Simulation summary

Formula & Symmetry & Functional & Remark & Maximum zone-center phonon frequency (no LO-TO splitting) [cm^-1] \\
\hline
C2H6IAs & Pbca, no. 61 & rVV10 & without LO-TO splitting & 3075 \\
HfGaS2 & R-3m, no. 166 & optB88-vdW & without LO-TO splitting & 340 \\
Hf2Re3Fe & R-3m, no. 166 & SevenNet-l3i5 (machine-learned potential) & without LO-TO splitting & 312 \\
Mn4FePtCo4 & P4mm, no. 99 & DFT (PBEsol) & without LO-TO splitting & 313 \\
Pb3GeSe4 & R-3m, no. 166 & PET-OMAD-S (machine-learned potential) & without LO-TO splitting & 157 \\
Ti2Pt3Ni3 & Pmmm, no. 47 & PET-OMat-S (machine-learned potential) & without LO-TO splitting & 238 \\
ordered HgS0.6Se0.4 & Cm, no. 8 & SevenNet-0 (machine-learned potential) & without LO-TO splitting & 256 \\
SrNiGa2 & Cmcm, no. 63 & SevenNet-l3i5 (machine-learned potential) & without LO-TO splitting & 200 \\